DFT results

Task: estimate the r2SCAN meta-GGA result for a (11-20) film of LuLa (about 11 Å thick, with Ca for the outermost La).
Answer: density of electronic states g(E) within roughly 0.2 eV on either side of the Fermi level 1.378 states/eV per atom

Task: estimate the DFT-LDA result for a (001) slab of intermetallic AuCu5 (about 13 Å thick ({111} on the underlying cubic axes), with Zn for the outermost Cu) (remark: doubtful).
Answer: density of electronic states g(E) within roughly 0.2 eV on either side of the Fermi level 0.358 states/eV per atom

Q: What does DFT (PBE) give for the (10-10) surface of NiPt (space group R-3m) (6.3 Å film)?
A: The density of electronic states g(E) within roughly 0.2 eV on either side of the Fermi level is 1.680 states/eV per atom, the electron spin polarization in an energy window around EF is -54.64 % and the maximum local spin moment is 0.871 Bohr magnetons.

Task: estimate the r2SCAN+rVV10 result for a (110) slab of RuNiSi2 (ruthenium nickel silicide) (about 8 Å thick, with Co for the outermost Ru).
Answer: density of electronic states g(E) within roughly 0.2 eV on either side of the Fermi level 0.460 states/eV per atom

Task: estimate the DFT (PBEsol) result for the (100) surface of RuNi7Si4 (space group C2/m) (15.2 Å film).
Answer: density of electronic states g(E) within roughly 0.2 eV on either side of the Fermi level 0.543 states/eV per atom

Task: estimate the DFT (PBE) result for orthorhombic FeCoAs2 (iron cobalt arsenide) (space group Pmn2_1, #31) (remark: doubtful).
Answer: density of electronic states g(E) within roughly 0.2 eV on either side of the Fermi level 0.362 states/eV per atom

Q: What does DFT (PBE) give for the (100) surface of tetragonal intermetallic CoAgAl (space group I4mm, #107) (4.4 Å film)?
A: The density of electronic states g(E) within roughly 0.2 eV on either side of the Fermi level is 1.562 states/eV per atom.

Task: estimate the DFT (PBEsol) result for a (110) film of CoAl (about 10 Å thick).
Answer: density of electronic states g(E) within roughly 0.2 eV on either side of the Fermi level 0.589 states/eV per atom

In the lab, Fe0.5Ni0.5 (alloy, Fm-3m) shows an ordered moment of 2.6 μB (for Fe, neutron diffraction and magnetometry).
Q: What does rVV10 give for tetrataenite (FeNi)?
A: The density of electronic states g(E) within roughly 0.2 eV on either side of the Fermi level is 0.647 states/eV per atom, the average band velocity magnitude at EF is 4.456 10⁵ m/s, the electron spin polarization in an energy window around EF is -22.55 % and the maximum local spin moment is 2.476 Bohr magnetons.

Q: What does r2SCAN meta-GGA give for the (100) surface of orthorhombic HfZrC (hafnium zirconium carbide) (space group Pmn2_1, #31) (6.6 Å film)?
A: The density of electronic states g(E) within roughly 0.2 eV on either side of the Fermi level is 0.654 states/eV per atom.

Task: estimate the DFT (PBEsol) result for the (11-20) surface of hexagonal intermetallic MnCo (space group P-6m2, #187) (8.5 Å film) (remark: doubtful).
Answer: density of electronic states g(E) within roughly 0.2 eV on either side of the Fermi level 1.938 states/eV per atom

Task: estimate the DFT (PBE) result for the (110) surface of YRuBi (space group F-43m) (7.1 Å film).
Answer: density of electronic states g(E) within roughly 0.2 eV on either side of the Fermi level 1.010 states/eV per atom